Crystal & Symmetry & Case & Method & Cell volume per atom [Å³/atom] \\
\hline
IrNi₂PtW₂ & P4mm, no. 99 & - & HSE & 13.6 \\
In3Ga5Se5S3 & P3m1 & -1.5% biaxial strain in the (0001) plane & rev-vdW-DF2 & 25.0 \\
AlAsIn₃P₂Sb & Ima2, no. 46 & +1% biaxial strain in the (001) plane & GGA-PBEsol & 27.1 \\
Ag₂GeS₂Se₂Zn & Fmm2, no. 42 & - & SevenNet-0 (machine-learned potential) & 23.9 \\